Calculated properties

hydroxylated (101) face of α-cristobalite (SiO2) bearing 4.9 Q³ silanols per nm², etch step (*CH2)(*O)2SiF + HF(g) + HF(g) → (*CH2)(*O)SiF2 + *OH + HF(g) (HF breaking the Si-O back bond, with a second HF as the proton's relay; CH2 in place of one of the site's O neighbours), cell area 1.63 nm² | HSE06-D3(BJ)//r2SCAN+rVV10 with a CCSD(T) cluster correction (remark: not checked against measurements; a better way to the gas may need less) | energy required to desorb the volatile reaction product: 0.48 eV
clean (0001) facet of α-phase Al2O3, ordered monolayer of the phosphonic acid C11H25O4P (R-PO(OH)2 → RPO3H* + H*, R = 11-hydroxyundecyl, H* on a surface anion), 3.41 molecules/nm², 2 per cell | BEEF-vdW on rev-vdW-DF2 geometries (remark: not checked against measurements; protons moved, so the layer isn't quite the equation's product; includes a rearrangement of the surface) | per-molecule reaction energy ΔE_r (from the uncoated surface and gaseous reactant, ΔE_r < 0 favorable): -4.06 eV
tungsten silicide WSi2 (space group I4/mmm, No. 139), interstitial tantalum diffusion | PBEsol on r2SCAN geometries (remark: not checked against measurements) | E_m in the (001) plane: 1.82 eV | upper bound on the barrier to 3D long-range migration, E_m: 3.73 eV | energy of the true interstitial relative to the lowest-energy configuration, in which it occupies a host site: 0.51 eV | activation energy for migration as a true interstitial, with no stop on a host atom's site: 1.47 eV
SiO2 on pseudomorphic Si0.75Ge0.25(110) with the in-plane lattice constant of Si, Si dangling bond (backed by three Si, a centre of the Pb family) near the interface, 0.9 Å into the Si0.75Ge0.25 from interface 1, total charge 0, reaction: Si• + H2O → Si-OH + H | HISS + transition-state theory with a kT/h prefactor (remark: one path at one site in one model; the bonds that change differ from those named; the released atom ends up bonded, not free; not checked against measurements) | log10(k_rev/s⁻¹) with zero-point energy correction at 125 °C: 2.2 | log10(k_rev/s⁻¹) with zero-point energy correction at 400 °C: 6.8
an isolated pair of neutral Cr and Sn atoms, lowest electronic state found, relative to the separate atoms | scalar-relativistic LDA (remark: not checked against measurements) | pair potential V(r) at r = 1.3 Å: 43.64 eV | pair potential V(r) at r = 1.4 Å: 27.87 eV | pair potential V(r) at r = 1.5 Å: 17.47 eV | pair potential V(r) at r = 1.6 Å: 10.58 eV | pair potential V(r) at r = 1.8 Å: 3.073 eV | pair potential V(r) at r = 2 Å: -0.083 eV
amorphous In-Ga-Zn-O (In:Ga:Zn = 2:2:1), O atom (bonded to 2 In and 2 Ga at 1.90 to 2.28 Å), undefected host, quenched structure no. 6 | LAK on r2SCAN geometries (remark: such values missed their lab check; a learned potential made the glass) | ¹⁷O quadrupolar coupling constant C_Q: 2.79 MHz
noncentrosymmetric orthorhombic Pca2₁ polymorph of Hf0.5Zr0.5O2, (101)-oriented film, ε = -2% (biaxial), one Hf16Zr16O64 special quasirandom structure, monodomain, x1 along the long cell axis, x3 along P referenced to fluorite | GGA-PBEsol (remark: not checked against measurements) | piezoelectric tensor component e33: -1.74 C m⁻² | piezoelectric tensor component e31: -1.42 C m⁻² | piezoelectric tensor component e32: -1.93 C m⁻² | piezoelectric tensor component e15: -0.24 C m⁻² | piezoelectric tensor component e24: 0.70 C m⁻²
amorphous InGaZnO4, Ga atom (bonded to 4 O; 2.93 Å from the defect) at an O vacancy holding two H (charge 0; as two H on metals; the missing O was bonded to 2 In and 1 Ga; nearest metals In at 2.0 Å, Ga at 2.0 Å, In at 2.9 Å, Ga at 3.6 Å and Ga at 3.9 Å) | LAK on r2SCAN geometries (remark: such values missed their lab check; a learned potential made the glass; includes a lasting rearrangement of the glass) | ⁷¹Ga quadrupole coupling constant (C_Q): -10.1 MHz
interstitial Rh in amorphous NbN, initially placed in the largest voids and relaxed, averaged over sites | r²SCAN (remark: this method missed its lab check; a learned potential made the glass; the glass settled further at some sites; single hops understate the barrier to diffusion) | smallest single-jump activation barrier: 1.83 eV | solution energy at the transition state of the lowest-barrier hop (bulk Rh reference): 2.04 eV
the reaction (Cp)* → cyclo[CCHCHCHCH]* + H* on Si-terminated CoSi2(111) precovered with 16.1 Si per nm², 1.12 nm² cell | r2SCAN+rVV10//rev-vdW-DF2 (remark: the same calculation in rev-vdW-DF2 missed its lab check on clean surfaces' barriers; the barrier may be too high, as the path starts above the reactants' lowest state) | energy barrier for the surface reaction from the adsorbed initial state: 1.64 eV | activation energy of the reverse reaction from the separately adsorbed products: 1.27 eV | TS energy shift, covered minus clean surface, gas-referenced: 0.41 eV
the Ti vacancy on Si-terminated C49 TiSi2(021), ideal cut | r²SCAN (remark: not checked against measurements; its lowest form is Si vacancy plus Ti vacancy plus Si adatom; a lower path may exist; another, rearranged cut of this plane is lower; this ideal face wouldn't be stable in equilibrium) | Vineyard frequency prefactor, [100] crossing hop: 560 THz | abs(ν‡), imaginary mode at the transition state, across [100]: 3.4 THz
amorphous In-Ga-Zn-O (In:Ga:Zn = 5:1:3), O atom (bonded to 1 In, 1 Ga and 1 Zn; 3.23 Å from the defect) at interstitial H (charge -1; as H on metal; nearest metals In at 1.8 Å, In at 2.3 Å, In at 2.4 Å, Zn at 2.7 Å and In at 3.4 Å) | r²SCAN (remark: such values missed their lab check; a learned potential made the glass; usually not the lowest form at this charge; includes a lasting rearrangement of the glass) | ¹⁷O quadrupolar coupling constant C_Q: 4.45 MHz | EFG asymmetry parameter η: 0.56